Simulation summary

Task: estimate the LDA result for a neutral selenium self-interstitial (Seᵢ) in MnCr₂Se₄ in #2 (calculated in a cell of 28 atoms) (remark: doubtful).
Answer: net spin moment of the cell 0.494 μB and largest spin moment on one atom 4.114 μB

Task: estimate the N12 result for a neutral rubidium monovacancy (V_Rb) in layered perovskite Rb₂NiF₄ (calculated in a cell of 28 atoms).
Answer: net spin moment of the cell 1 μB and largest spin moment on one atom 1.591 μB

Task: estimate the PBEsol result for the (010) face of cerium monosilicide (CeSi) in #62 (film 3.8 angstroms in thickness).
Answer: density of states within about 0.2 eV of the Fermi level 3.941 states/eV per atom, spin polarisation near the Fermi level 95.47 % and largest spin moment on one atom 0.879 μB

Task: estimate the optPBE-vdW result for the (110) surface of Y2Cu2Ga in Cmmm (3.9 Å film) (remark: doubtful: it includes the strain energy of another functional's geometry).
Answer: surface energy 1.35 J/m2

Q: What does PBEsol give for a (0001)-oriented film of EuHg₃ (around 8 angstroms thick, outermost europium swapped out for cadmium)?
A: The mean distance to the nearest neighbour is 3.172 Å, the height between the outermost atoms is 5.228 Å and the distance from a replaced site to the nearest atom of the rest of the film is 3.085 Å.

Task: estimate the MS1 result for hafnium incorporated on the titanium sublattice (Hf_Ti) in titanium(III) fluoride (TiF₃) in #221 (substituted fraction x = 1/8).
Answer: density of states within about 0.4 eV of the Fermi level 0.408 states/eV per atom, spin polarisation near the Fermi level 100 %, net spin moment of the cell 8 μB and largest spin moment on one atom 1.139 μB

Task: estimate the PET-OMat-S (machine-learned potential) result for BaAu₂Sn in #194.
Answer: elastic constant C44 15.86 GPa and Poisson's ratio (Hill average) 0.335

Task: estimate the optB88-vdW result for WPt₃ in #59.
Answer: density of states within about 0.2 eV of the Fermi level 0.621 states/eV per atom

Task: estimate the r2SCAN result for ZrAuZn2 in Fm-3m.
Answer: lattice constant a 6.406 Å, density 10.58 g/cm³, mean distance to the nearest neighbour 2.774 Å and shortest distance between two atoms 2.774 Å

Task: estimate the PBEsol result for tellurium incorporated on the antimony sublattice (Te_Sb) in ordered InAs₀.₂Sb₀.₈ in #82 (substituted fraction x = 1/12) (remark: doubtful).
Answer: substitution energy -0.26 eV

Q: What does LAK give for ordered Ba₀.₂₅Sr₀.₅Ca₀.₂₅Zr₀.₅Ti₀.₅O₃ in #160 (remark: doubtful: it includes the strain energy of another functional's geometry)?
A: The energy of formation is -3.52 eV/atom.

Q: What does PET-OMat-S (machine-learned potential) give for a neutral hydrogen interstitial (Hᵢ) in Ta₂MoVS₈ in #25 (24-site supercell, all Δμ = 0 relative to the elemental phases) (remark: doubtful: it includes the strain energy of another functional's geometry)?
A: The defect formation energy is -0.10 eV.

Q: What does AM05 give for a neutral copper monovacancy (V_Cu) in CaNiCuSi₂ in #119 (25-site supercell, all Δμ = 0 relative to the elemental phases) (remark: doubtful: it includes the strain energy of another functional's geometry)?
A: The defect formation energy is 1.23 eV.

Task: estimate the LDA result for iridium incorporated on the niobium sublattice (Ir_Nb) (6-fold site) in Nb₃Si₂ in #127 (16.7% Ir substitution) (remark: doubtful: the average over energy may be far from the value at the Fermi level itself, and can even change the other way).
Answer: density of states within about 0.4 eV of the Fermi level 0.644 states/eV per atom

Task: estimate the r2SCAN result for ordered Mg₀.₂Zn₀.₈Se₀.₈Te₀.₁S₀.₁ in #5.
Answer: hole mass (harmonic mean over directions) 0.358 m_e and energy of mixing from MgZn4Se4Te and MgZn4Se4S in the Imm2 structure 1.221 meV/atom

Task: estimate the r2SCAN result for PtCu2Al2 in P3m1.
Answer: energy of formation -0.49 eV/atom

Q: What does r2SCAN give for ordered Mg₀.₂₅Cd₀.₇₅S₀.₅Te₀.₅ (010) in #8 (film 10.9 angstroms in thickness)?
A: The surface energy is 0.35 J/m2.

Task: estimate the OFR2 result for Hf substituting for Zr in MgSc2Zr in P4/mmm (1 in 8) (remark: doubtful: it includes the strain energy of another functional's geometry).
Answer: substitution energy 0.08 eV

Task: estimate the PBEsol result for rhodium incorporated on the cobalt sublattice (Rh_Co) in HfCo₂B₂ in #139 (10% Rh substitution).
Answer: density of states within about 0.4 eV of the Fermi level 0.464 states/eV per atom

Q: What does r2SCAN give for sodium incorporated on the lithium sublattice (Na_Li) (site 1 of 2) in Li₂BeSiTe₄ in #82 (substituted fraction x = 1/8)?
A: The calculated widest gap near the Fermi level is 1.821 eV and the calculated gap between filled and empty levels is 1.821 eV.

Q: What does TASK give for a (100) film of HfZrSn2S8 (about 12 Å thick)?
A: The electron affinity is 5.29 eV.

Task: estimate the HSE06 result for bismuth incorporated on the antimony sublattice (Bi_Sb) (11-fold site) in Ti₂Ru₃Sb₂ in #160 (substituted fraction x = 1/14) (remark: doubtful: it includes the strain energy of another functional's geometry).
Answer: substitution energy 1.16 eV

Task: estimate the PET-OMat-S+D3(BJ) (machine-learned potential) result for Cs₂MoOBr₅ in #107.
Answer: bulk modulus 10 GPa

Q: What does HSE06 give for Au₇Ag₂In₂ (110) in #12 (film 12.4 angstroms in thickness) (remark: doubtful: the cells may differ in a second way, such as a distortion that only some of them made, so their differences needn't come from the stated change)?
A: The work function is 4.36 eV.

Task: estimate the HSE12s result for V₃W₅ in #229.
Answer: density of states within about 0.4 eV of the Fermi level 0.536 states/eV per atom

Task: estimate the HSE06 result for Cd₃O₂Cl₂ in #14.
Answer: energy of formation -1.14 eV/atom

Task: estimate the r2SCAN result for the (110) surface of GaAlGe in F-43m (6.6 Å film).
Answer: mean distance to the nearest neighbour 2.658 Å, distance between the film's outermost nuclei 4.848 Å and shortest distance between two atoms 2.603 Å

Q: What does r²SCAN+SOC give for bismuth incorporated on the silicon sublattice (Bi_Si) in Ni₆SiSb in #123 (substituted fraction x = 1/4)?
A: The density of states within about 0.4 eV of the Fermi level is 0.671 states/eV per atom.

Task: estimate the PBEsol result for Y₄Sc₃ (110) in #139 (film 12.1 angstroms in thickness).
Answer: surface energy 1.10 J/m2

Task: estimate the PBEsol+DMFT result for a neutral oxygen interstitial (Oᵢ) in TlGeVCl₆ in #149 (calculated in a cell of 27 atoms).
Answer: largest lasting moment of a d shell in the paramagnet 2.326 μB and largest instantaneous moment of a d shell 2.613 μB

Task: estimate the v2-sregTM result for LaYPd₂In₄ (010) in #38 (film 11.4 angstroms in thickness).
Answer: calculated band gap 0.00 eV

Task: estimate the TM result for SrCoRuGe₂ in #119.
Answer: density of states within about 0.2 eV of the Fermi level 0.523 states/eV per atom